Simulation summary

Si(100)-2×1 with the dangling bond of every dimer atom saturated by one F, etch step (*O)2(*SiF)SiF + HF(g) → (*O)(*SiF)SiF2 + *OH (HF breaking the Si-O back bond; O inserted in two of its back bonds), 1.18 nm² surface cell / r²SCAN+rVV10 / length of the new Si-F bond in the product: 1.60 Å / length of the new O-H bond in the product: 0.97 Å
hydroxylated α-cristobalite SiO2(101) (4.9 OH/nm², single silanols), etch step (*O)3SiBr + HF(g) → (*O)2SiBrF + *OH (HF breaking the Si-O back bond), 1.63 nm² surface cell / r²SCAN+rVV10 / length of the new Si-F bond in the product: 1.59 Å / length of the new O-H bond in the product: 0.96 Å